Computed values

Al4CON2 (I-42m), (102) surface, ending in Al4CON2 over Al4CON2, from the bulk band edges / hybrid DFT (HSE06) / electron affinity (EA) 3.0 eV
Ba₃NF₃ (P2₁/m, No. 11), interstitial nitrogen (Nᵢ) / r2SCAN with HSE06 band edges / no. of unpaired electrons for defect charge +2 1 / no. of unpaired electrons for defect charge +1 2 / no. of unpaired electrons for defect charge 0 1 / no. of unpaired electrons for defect charge -1 0.00
MgBeSi₂P₄ (I4̄, No. 82), (101) surface, terminated by half a layer of Mg over P and Be, from the bulk band edges / hybrid DFT (HSE06) / electron affinity (EA) 3.5 eV
InAl₇N₈ (Cm, No. 8), magnesium replacing aluminum (Mg_Al), site 2a: 0.09 0 0.67 / r2SCAN with HSE06 band edges (remark: further charges may be stable) / no. of unpaired electrons for defect charge 0 1 / no. of unpaired electrons for defect charge -1 0.00
C₃₄H₁₈O₂₀Sr₅ (P1̄, No. 2) / r2SCAN+rVV10 / overall nucleus-to-nucleus thickness of the 2D sheet 13.53 Å / centre-to-centre layer separation in the crystal 12.32 Å / closest atomic contact between neighboring layers 2.16 Å
RuSb (Pnma), (100) surface, ending in half a plane of Sb over Sb and, on the other side, ending in half a plane of Sb over 2 Ru / DFT (r2SCAN) / mean surface energy γ 1.92 J/m^2 / mean tensile surface stress averaged over in-plane directions 1.6 N/m
CuP₂O₆ (C2/c, No. 15), neutral oxygen monovacancy (V_O), Wyckoff position 8f (0.22, 0.41, 0.83), in the O-rich limit / DFT (r2SCAN) / formation energy E_f 3.9 eV
2H-WSe2 (P63/mmc), Sb on W's site / r2SCAN+rVV10 with HSE06 band edges / no. of unpaired electrons for defect charge 0 1 / no. of unpaired electrons for defect charge -1 0.00 / no. of unpaired electrons for defect charge -2 1
BaRuP (P4/nmm) / r2SCAN+rVV10 / E_exf 43.1 meV/Å² / per-atom exfoliation energy 117 meV atom⁻¹ / density of states D(EF) of the free-standing layer 0.51 per eV per atom / single-layer work function Φ 2.96 eV / single-layer total magnetization 0.64 μB per formula unit
Y₁₂Ni₆Sn (Im3̄, No. 204), (100) surface, terminated by Ni over 4 Y and Y₄Ni₄Sn / DFT (r2SCAN) / work function φ 3.2 eV
CaGeO₃ (P1̄, No. 2), vanadium replacing germanium, Wyckoff position 2i (0.28, 0.77, 0.5) / r2SCAN with HSE06 band edges / donor level (1+/0) above Ev 3.33 eV / donor level (1+/0) below Ec 1.89 eV / transition level (0/2-) above Ev 4.62 eV / transition level (0/2-) below Ec 0.60 eV
alpha-Bi₂Ti₄O₁₁, titanium monovacancy (V_Ti), 8f site at (0.15, 0.26, 0.02) / r2SCAN with HSE06 band edges (remark: further charges may be stable) / double donor level (2+/1+) above Ev 0.82 eV / double donor level (2+/1+) below Ec 2.78 eV / transition level (1+/4-) above Ev 1.18 eV / transition level (1+/4-) below Ec 2.41 eV